DFT results

With r2SCAN+SOC, we obtain for CaBaLi2P2(11-20) (P-3m1) (6.6 Å thin film) (remark: doubtful: it includes the strain energy of another functional's geometry) a surface energy of 0.8 J/m².

With GGA-PBEsol, we obtain for Zn2PbCs2S4(010) (C2/m) (6.1 Å thin film) a surface energy of 0.4 J/m².

With r²SCAN, we obtain for GaHf4GeC2(11-20) (P-6m2) (8.2 Å thin film) a surface energy of 2.3 J/m².

Calculations on NiYSiN(100) (P4/nmm) (9.0 Å thin film) with MACE-MPA-0 (machine-learned potential) yield a surface energy of 1.6 J/m².

Calculations on the (10-10) surface of YbMgSn (P-62m) (6.5 Å film) with GGA-PBEsol yield a surface energy of 1.1 J/m².

With SCAN+rVV10, we obtain for SnRa2(111) (Fm-3m) (4.9 Å thin film) a surface energy of 0.3 J/m².

With MS-B86bl, we obtain for the (001) surface of V2Pd3 (Cmcm) (8.7 Å film) (remark: doubtful: it includes the strain energy of another functional's geometry) a surface energy of 1.8 J/m².

With LDA, we obtain for the (001) surface of SnZnO2 (P-1) (4.4 Å film) (remark: doubtful: it includes the strain energy of another functional's geometry) a surface energy of 0.4 J/m².

Calculations on Al3NiCa3Si2(10-10) (P-62m) (11.8 Å thin film) with r2SCAN+rVV10 yield a surface energy of 1.3 J/m².

Calculations on ZrNa2Se3(010) (C2/m) (17.9 Å thin film) with GGA-PBEsol yield a surface energy of 0.7 J/m².

Calculations on MoScB2(010) (Amm2) (8.1 Å thin film) with HSE (remark: doubtful: it includes the strain energy of another functional's geometry) yield a surface energy of 3.4 J/m².

With r²SCAN, we obtain for TlGeSbBr6(11-20) (P312) (3.6 Å thin film) a surface energy of 0.1 J/m².

Calculations on RbSb2Se4(001) (P-1) (9.3 Å thin film) with optPBE-vdW (remark: doubtful: it includes the strain energy of another functional's geometry) yield a surface energy of 0.3 J/m².

With GGA-PBEsol, we obtain for Ga2Pt7Ba3(100) (C2/m) (9.2 Å thin film) a surface energy of 1.1 J/m².

With HSE, we obtain for Ga2MoNb2(101) (P4/mbm) (7.8 Å thin film) (remark: doubtful: it includes the strain energy of another functional's geometry) a surface energy of 2.5 J/m².

Calculations on Ga3RhSc2(10-10) (P6_3/mmc) (9.1 Å thin film) with PET-OMat-S (machine-learned potential) yield a surface energy of 1.1 J/m².

With r²SCAN, we obtain for the (11-20) surface of MgAgCl3 (R-3) (13.0 Å film) a surface energy of 0.3 J/m².

Calculations on the (110) surface of CsH2N (P21/m) (9.6 Å film) with r²SCAN yield a surface energy of 0.1 J/m².

With HSE, we obtain for Al2AuPtLa(100) (P4/nmm) (4.4 Å thin film) (remark: doubtful: it includes the strain energy of another functional's geometry) a surface energy of 1.2 J/m².

With r²SCAN, we obtain for the (101) face of VO2(R) (11.9 Å thin film) a surface energy of 1.0 J/m².

With PET-OMat-S (machine-learned potential), we obtain for NiHfSi3(010) (Cmmm) (10.1 Å thin film) a surface energy of 1.6 J/m².

With HSE, we obtain for zinc-blende InP(110) (F-43m) (18.7 Å thin film) a surface energy of 0.7 J/m². Experimentally, it has a surface energy of 0.86 J/m² (single crystal, (110) face, indentation bend fracture).

With MACE-MPA-0 (machine-learned potential), we obtain for PbYb(110) (P4/mmm) (5.0 Å thin film) a surface energy of 0.5 J/m².

With r²SCAN, we obtain for the (11-20) surface of CuGaTe2 (P3m1) (6.4 Å film) a surface energy of 0.3 J/m².

With LDA, we obtain for the (110) surface of Bi2SeO6 (Ccce) (8.0 Å film) (remark: doubtful: it includes the strain energy of another functional's geometry) a surface energy of 0.5 J/m².

With PET-OMat-S (machine-learned potential), we obtain for the (10-10) surface of AgIn (P6/mmm) (8.2 Å film) a surface energy of 0.4 J/m².

Calculations on Li2NaSb(110) (Fm-3m) (21.5 Å thin film) with HISS+SOC (remark: doubtful: it includes the strain energy of another functional's geometry) yield a surface energy of 0.5 J/m².

With MS1, we obtain for GaAuPd2Sc4(10-10) (R-3m) (5.4 Å thin film) (remark: doubtful: it includes the strain energy of another functional's geometry) a surface energy of 1.5 J/m².

Calculations on AgPtY2(110) (P4/mmm) (9.9 Å thin film) with r²SCAN yield a surface energy of 1.1 J/m².

Calculations on the (001) surface of CoCu2 (P2/m) (12.3 Å film) with r²SCAN yield a surface energy of 1.9 J/m².

With GGA-PBEsol, we obtain for the (010) surface of BaWN3 (C2/m) (5.8 Å film) a surface energy of 0.9 J/m².

Calculations on bcc Na(111) (19.3 Å thin film) with PET-MAD-S 1.6 (machine-learned potential) yield a surface energy of 0.3 J/m². In the lab, Na (Im-3m) shows a mean surface energy of 0.28 J/m².